## Hf2Ta3C5 (#139)
WC results
electronic DOS in a window of about ±0.4 eV centered on the Fermi energy: 0.281 states/eV per atom

## rhombohedral perovskite CsGeBr3
LDA results
calculated largest energy gap near the Fermi level: 0.579 eV
calculated energy gap between occupied and unoccupied states: 0.579 eV

## InBP2 (#156)
r2SCAN results
a: 3.645 Å
length of lattice vector c: 6.316 Å

## Hg3SSeTe (P3m1), (11-20) surface, 6.7 Å film
PBE results
EA: 4.59 eV

## Ga2In2PSb3 (#8)
PBEsol results
mixing energy relative to In4PSb3 and Ga4PSb3 in the Cm structure: 21.96 meV atom⁻¹

## Cd2Zn3Te5 (I-4m2), I substituting for Te (site 2 of 3), 20% I
LAK results
maximum atom-resolved spin moment: 0.216 μB

## NbMn (R-3m), (10-10) surface, 5.2 Å film
PBE results
remark: doubtful
electronic DOS in a window of about ±0.2 eV centered on the Fermi energy: 1.260 states/eV per atom

## tetragonal Mn2As, (001) face, 19.0 Å thick
PBEsol results
work function: 3.64 eV